Task: estimate the DFT-r2SCAN result for the (001) surface of Ag2Al3 in C2/m (10.0 Å film) (remark: doubtful: it includes the strain energy of another functional's geometry).
Answer: specific surface energy 0.98 J/m²

Task: estimate the MACE-MPA-0 (machine-learned potential) result for the tetragonal IrV (110) surface (11.5-Å-thick slab).
Answer: specific surface energy 2.88 J/m²

Q: What does DFT (LDA) give for the BaMg2 (10-10) surface in P6_3/mmc, no. 194 (5.6-Å-thick slab)?
A: The specific surface energy is 0.56 J/m².

Task: estimate the DFT-PBEsol result for the (11-20) surface of Y2GaInN4 in R-3m (5.0 Å film).
Answer: specific surface energy 2.00 J/m²

Q: What does DFT-PBE give for the GeSiCSn (11-20) surface in R3m, no. 160 (7.5-Å-thick slab) (remark: doubtful: it includes the strain energy of another functional's geometry)?
A: The specific surface energy is 1.04 J/m².

Q: What does MACE-MPA-0 (machine-learned potential) give for the (11-20) surface of MgCdZnO3 in P3m1 (6.7 Å film)?
A: The specific surface energy is 0.84 J/m².

Q: What does PW91 give for a (110)-oriented surface of TaAs (tantalum arsenide) in I4_1md, no. 109 (6.1-Å-thick slab) (remark: doubtful: it includes the strain energy of another functional's geometry)?
A: The specific surface energy is 1.79 J/m².

Task: estimate the PET-OMAD-S (machine-learned potential) result for the IrCu (11-20) surface in R-3m, no. 166 (8.0-Å-thick slab).
Answer: specific surface energy 2.60 J/m²

Task: estimate the r2SCAN+rVV10 result for the CoNiF4 (010) surface in Cmmm, no. 65 (10.0-Å-thick slab) (remark: doubtful: it includes the strain energy of another functional's geometry).
Answer: specific surface energy 0.36 J/m²

Task: estimate the DFT-PBE result for the CoNiB2 (010) surface in Amm2, no. 38 (8.6-Å-thick slab) (remark: doubtful: it includes the strain energy of another functional's geometry).
Answer: specific surface energy 2.92 J/m²

Q: What does DFT-r2SCAN give for the (100) surface of Ir2NiSi6 in I4/mmm (3.9 Å film) (remark: doubtful: it includes the strain energy of another functional's geometry)?
A: The specific surface energy is 1.50 J/m².

In the lab, Cr (bcc, Im-3m) shows a mean surface energy of 2.2 J/m².
Q: What does DFT (LDA) give for the bcc chromium (001) surface (9.9-Å-thick slab) (remark: doubtful: it includes the strain energy of another functional's geometry)?
A: The specific surface energy is 4.34 J/m².

Task: estimate the DFT (LDA) result for a (001)-oriented surface of RbF (rubidium fluoride) in Fm-3m, no. 225 (10.9-Å-thick slab).
Answer: specific surface energy 0.23 J/m²

Q: What does r2SCAN+SOC give for the ZrTiN (100) surface in Cmmm, no. 65 (13.9-Å-thick slab) (remark: doubtful: it includes the strain energy of another functional's geometry)?
A: The specific surface energy is 2.09 J/m².

Task: estimate the MACE-MPA-0 (machine-learned potential) result for the TiNbO4 (010) surface in Pnc2, no. 30 (7.0-Å-thick slab).
Answer: specific surface energy 0.96 J/m²

Task: estimate the DFT-r2SCAN result for the c-boron arsenide (110) surface (5.1-Å-thick slab).
Answer: specific surface energy 1.64 J/m²